| Formula | Case | Method | Remark | Lower limit for the imaginary reaction-coordinate frequency of the activated complex [cm-1] |
|---|---|---|---|---|
| NH2/NH-terminated a-Si3N4 (4.3 NH2 nm⁻², 4.3 NH nm⁻²) | etch step (*N)3Si(OH) + H2O(g) + H2O(g) → (*N)2Si(OH)2 + *NH + H2O(g) (H2O breaking the Si-N back bond, with a second H2O as the proton's relay), 1.16 nm² slab cell, reaction at the Si with starting bonds of 1.65 Å to O and 1.73, 1.78 and 1.79 Å to N, of which the 1.78 Å one is cleaved | r²SCAN+rVV10 | one patch of a glass that a learned potential made; one site of one small amorphous model; the surface is metastable, as it has a lower form | 921 |
| hydroxylated m-ZrO2(001) with 7.5 bridging OH per nm² | reaction O-H* + O-Ta(NMe2)4* → (O)2Ta(NMe2)3* + HNMe2 (later ligand exchange; following O-H* + Ta(NMe2)5 → O-Ta(NMe2)4* + HNMe2; the grafted Ta is bonded to two O of the surface), in-plane supercell area of 1.07 nm² | r²SCAN+rVV10 | so low a frequency is only rough | 47 |